First-principles data

According to r²SCAN, Ta12Mn12C5 (Imm2) has a formation energy of -0.31 eV/atom.

According to r²SCAN+rVV10, orthorhombic HfGe₄Bi₅ (Pma2, orthorhombic) (non-spin-polarized) has a volume of 28.2 Å³/atom.